First-principles data

CH2N on the Si-terminated (111) surface of C54-phase TiSi2 | rev-vdW-DF2 | shortest interfacial C–Ti bond, adsorbate C to surface Ti 2.35 Å | shortest interfacial N–Si bond, adsorbate N to surface Si 1.81 Å | shortest interfacial N–Ti bond, adsorbate N to surface Ti 2.17 Å | C-H bond length of the adsorbed species 1.09 Å | C-N bond length of the adsorbed species 1.39 Å
acetylacetone (enol) adsorbed on bare TiN(111), ending in Ti, coverage 1.08 per nm², intact | r2SCAN+rVV10 (remark: may include a change of the slab's magnetic state; the slab's magnetism is unchecked; the slab's magnetism is probably much exaggerated; at best metastable, as a reacted form is lower in r2SCAN+rVV10) | closest bonding distance of adsorbate C to surface Ti 2.18 Å | closest bonding distance of adsorbate O to surface Ti 2.05 Å | closest bonding distance of adsorbate H to surface Ti 2.19 Å | largest change in C-O bond length on adsorption 0.215 Å | maximum change in C–C bond length upon adsorption 0.126 Å | largest change in O-H bond length on adsorption -0.062 Å